First-principles data

Within r2SCAN+rVV10, Pu2CsCl7 (space group Cmmm, orthorhombic) is found to have a formation energy from the elements of -2.46 eV atom⁻¹. When Pu2CsCl7 (phase not stated) is measured, the formation enthalpy is -2399.4 kJ/mol (single crystal, 298.15 K, derived from reaction data).
Au5CaSr4 (space group P4/mmm, tetragonal) was studied in DFT-r2SCAN, where its plasma frequency equals 5.62 eV, its Fermi velocity vF (rms) equals 6.93 ×10⁵ m/s, its product of resistivity and mean free path equals 11.8 ×10⁻¹⁶ Ω m², its minimum unscreened plasma frequency equals 5.59 eV, its ωp,max equals 5.63 eV and its product of resistivity and electron mean free path along the most favourable axis equals 11.4 ×10⁻¹⁶ Ω m².
C15H13FN2O3 (space group P-1) was studied in r2SCAN+rVV10, where its average atomic basin volume of carbon from Bader analysis equals 9.5 Å³, its average atomic basin volume of hydrogen from Bader analysis equals 5.5 Å³, its average atomic basin volume of oxygen from Bader analysis equals 16.4 Å³, its average atomic basin volume of nitrogen from Bader analysis equals 11.8 Å³ and its average atomic basin volume of fluorine from Bader analysis equals 16.3 Å³.
Within DFT-r2SCAN, Sn2AgRh2 (space group P4/mbm, tetragonal) is found to have a plasma frequency of 4.20 eV, a Fermi velocity vF (rms) of 6.15 ×10⁵ m/s, a product of resistivity and mean free path of 20.3 ×10⁻¹⁶ Ω m², a minimum unscreened plasma frequency of 4.17 eV, an ωp,max of 4.22 eV and a product of resistivity and electron mean free path along the most favourable axis of 19.1 ×10⁻¹⁶ Ω m².